DFT results

compound	system	functional	remark	result
amorphous oxide of In and Ga in the atomic ratio 3:1	O atom (bonded to 4 In at 2.14 to 2.37 Å), melt-quench model no. 6, without defects	HSE06 on r2SCAN geometries	such values missed their lab check; a learned potential made the glass	nuclear quadrupole coupling constant C_Q of ¹⁷O 2.32 MHz
amorphous oxide of In and Zn in the atomic ratio 1:3	O atom (bonded to 1 In and 4 Zn; 3.26 Å from the defect) at an O vacancy (charge 0; the missing O was bonded to 1 In and 3 Zn; nearest metals In at 1.7 Å, Zn at 1.8 Å, Zn at 2.1 Å, Zn at 2.5 Å and In at 3.3 Å)	r²SCAN	such values missed their lab check; a learned potential made the glass; it may ionize in a larger cell	nuclear quadrupole coupling constant C_Q of ¹⁷O 2.93 MHz; quadrupolar asymmetry 0.13
amorphous oxide of Ga and Zn in the atomic ratio 1:2	O atom (bonded to 2 Ga and 1 Zn; to 1 Ga and 2 Zn without the defect; 2.63 Å from the defect) at an O vacancy holding one H (charge -1; as H on metal; the missing O was bonded to 1 Ga and 2 Zn; nearest metals Zn at 1.4 Å, Ga at 1.6 Å, Zn at 2.3 Å, Zn at 3.2 Å and Zn at 3.3 Å)	LAK on r2SCAN geometries	such values missed their lab check; a learned potential made the glass; metals trap two of the electrons, and in HSE06 such forms are almost never as stable as charge +1	nuclear quadrupole coupling constant C_Q of ¹⁷O 4.14 MHz
In-Ga-Zn oxide (amorphous, 3:2:1 metal atomic ratio)	O atom (neighbours In at 2.02 Å (which has 5 O), In at 2.13 Å (6 O), In at 2.16 Å (5 O), In at 2.51 Å (5 O); 2.73 Å from the defect) at an O vacancy holding one H (charge +1; as H on metal; the missing O was bonded to 2 In, 1 Ga and 1 Zn; nearest metals Ga at 1.8 Å, Zn at 2.1 Å, In at 2.2 Å, In at 2.5 Å and In at 3.4 Å)	r²SCAN	such values missed their lab check; a learned potential made the glass	nuclear quadrupole coupling constant C_Q of ¹⁷O 2.78 MHz; quadrupolar asymmetry 0.64
In-Ga-Zn oxide (amorphous, 1:3:2 metal atomic ratio)	O atom (bonded to 2 Ga and 1 Zn at 1.83 to 1.92 Å) (the higher in coupling of 2 such), melt-quench model no. 8, without defects	HSE06 on r2SCAN geometries	such values missed their lab check; a learned potential made the glass	nuclear quadrupole coupling constant C_Q of ¹⁷O 6.17 MHz
amorphous oxide of Ga and Zn in the atomic ratio 1:1	O atom (bonded to 1 Ga and 2 Zn at 1.78 to 1.95 Å), melt-quench model no. 4, without defects	r²SCAN	such values missed their lab check; a learned potential made the glass	nuclear quadrupole coupling constant C_Q of ¹⁷O 5.10 MHz; quadrupolar asymmetry 0.68
In-Ga-Zn oxide (amorphous, 2:1:3 metal atomic ratio)	O atom (bonded to 3 In and 1 Zn; to 3 In without the defect; 2.98 Å from the defect) at an O vacancy (charge +2; the missing O was bonded to 3 In and 1 Zn; nearest metals Zn at 2.1 Å, In at 2.2 Å, In at 2.4 Å, In at 2.6 Å and In at 3.5 Å)	LAK on r2SCAN geometries	such values missed their lab check; a learned potential made the glass; includes a lasting rearrangement of the glass	nuclear quadrupole coupling constant C_Q of ¹⁷O 5.99 MHz
amorphous In-Ga oxide (In:Ga = 1:2)	O atom (bonded to 3 Ga; 2.19 Å from the defect) at an O vacancy (charge +2; the missing O was bonded to 3 Ga; nearest metals Ga at 1.9 Å, Ga at 2.1 Å, Ga at 2.4 Å, Ga at 3.1 Å and In at 3.3 Å)	HSE06 on r2SCAN geometries	such values missed their lab check; a learned potential made the glass	nuclear quadrupole coupling constant C_Q of ¹⁷O 6.25 MHz